First-principles data

We ran N12 on rhombohedral BaSr3O3 [R3m, rhombohedral] and found that its bulk modulus is 41 GPa.